First-principles data

Compound, Space group, System, Method, Density of states N(E) averaged over approximately E_F ± 0.4 eV [states/eV per atom]
AlCaCu, "Pnma, orthorhombic", -, r2SCAN+D3(BJ)-ATM, 0.365
AlAu6La2, "P-3m1, trigonal", "neutral Au-on-La antisite defect, 27-atom supercell", DFT-PBEsol, 0.398